Simulation summary

Compound	System	Theory	Remark	Result
amorphous InGaZnO4 of low density (5.53 g/cm³)	Ga atom (with a share of the trapped electrons; neighbours O at 1.85, 1.87 and 1.90 Å; nearest metal In at 2.65 Å; 1.79 Å from the defect) at an O vacancy (charge 0; the missing O was bonded to 3 In and 1 Ga; nearest metals In at 1.7 Å, Ga at 1.8 Å, In at 2.4 Å, In at 2.6 Å and Zn at 3.3 Å)	LAK on r²SCAN geometries	such values missed their lab check; a learned potential made the glass	nuclear quadrupole coupling constant C_Q of ⁷¹Ga 10.2 MHz; quadrupolar asymmetry parameter ηQ 0.46
Ga2O3 in the amorphous phase	Ga atom (bonded to 5 O; 3.22 Å from the defect) at an O vacancy (charge +2; the missing O was bonded to 3 Ga; nearest metals Ga at 2.6 Å, Ga at 2.8 Å, Ga at 2.8 Å, Ga at 3.0 Å and Ga at 3.2 Å)	LAK on r²SCAN geometries	such values missed their lab check; a learned potential made the glass	nuclear quadrupole coupling constant C_Q of ⁷¹Ga -7.7 MHz